Calculated properties

Task: estimate the PBEsol result for Cd5Sn in No. 155 (+1% (0001) biaxial strain).
Answer: lattice parameter a 5.346 Å, lattice constant c 16.11 Å, mass per unit volume 8.505 g/cc, average distance from each atom to its closest neighbor 3.062 Å, shortest Sn–X distance (X in the first shell) 3.087 Å and longest Sn bond length in the first coordination shell 3.230 Å

Q: What does r2SCAN give for TiMo7 in No. 12 (uniaxially strained by -1% along [001])?
A: The lattice parameter a is 5.470 Å, the cell parameter along the b axis is 8.961 Å, the lattice constant c is 5.391 Å, the mass per unit volume is 9.573 g/cc, the average distance from each atom to its closest neighbor is 2.687 Å and the shortest Mo–X distance (X in the first shell) is 2.679 Å.